When gaseous RuCpH(CO)⁺ (doublet, cation of: carbonyl(cyclopentadienyl)hydridoruthenium) is calculated with ωB97X-D3(BJ), the minimum center–ligand bond length r(Ru–C) is 1.928 Å, the longest center-to-ligand Ru–C distance is 2.286 Å, the center-to-ligand Ru-H separation is 1.578 Å, the angle at Ru between C and the center of the Cp ring is 129 °, the bond angle ∠(C–Ru–H) is 77 ° and the ∠Cp–Ru–H is 110 °.
When the gas-phase ion-pair formation e⁻ + GeMe3(NSi2H6) → GeMe2(NSi2H6)⁺ + CH3⁻ + e⁻ is calculated with B2GP-PLYP-D3(BJ)//ωB97X-D3(BJ) (remark: not checked against measurements), the thermodynamic energy threshold E$_{thr}$ at 0 K is 9.46 eV.